* Cr<sub>3</sub>VTe<sub>6</sub> (#148): GGA-PBE (remark: doubtful: the cell and its end members may not have kept one structure) energy of mixing ΔE<sub>mix</sub> (reference states: V<sub>2</sub>Te<sub>3</sub> and Cr<sub>2</sub>Te<sub>3</sub>, both in space group R-3) -19.17 meV per atom